{"compound": "Ti₃V₅Co₈Cu₃Si₈", "space_group": "Pmm2, #25", "system": "(031) face, spin-unpolarized", "method": "r2SCAN", "remark": "may be polar", "surface energy σ [J/m2]": 2.5}
{"compound": "Na₄MgAl₂GeO₈", "space_group": "Pc, #7", "system": "(010) face", "method": "r2SCAN", "ionisation energy [eV]": 5.5}